At the r2SCAN ΔSCF on r2SCAN+rVV10 geometries level, a C atom (in C8H11O2Si; bonded to 2 C and Si) of the adsorbed product of the step O-H* + SiPh(OMe)3 → O-SiPh(OMe)2* + MeOH on low-cristobalite SiO<sub>2</sub> (101) facet terminated by single silanols at 4.9/nm² (adsorbate coverage of 0.61 per nm²) (remark: not checked against measurements; the product may have lower forms) shows a core-level C 1s binding-energy shift (relative to C bonded to 2 C and Si in gaseous SiPh(OMe)3) of 0.30 eV, an initial-state part of the C 1s shift (relative to C bonded to 2 C and Si in gaseous SiPh(OMe)3) of 0.84 eV and a final-state (screening) part of the C 1s shift (relative to C bonded to 2 C and Si in gaseous SiPh(OMe)3) of -0.54 eV. According to RPBE ΔSCF on r2SCAN+rVV10 geometries, a C atom (bonded to H and 2 C, and to Ru of the surface; C-C 1.44 Å, C-surface Ru 2.59 Å) of intact adsorbed PhSH on bare Ru(0001) (coverage 0.99 per nm²) (remark: not checked against measurements; at best metastable, as a reacted form is lower) has a core-level C 1s binding-energy shift (relative to C bonded to H and 2 C in gaseous PhSH, 1.39 and 1.40 Å from its heavy neighbours, after adding the adsorbate-free surface's work function) of -0.63 eV.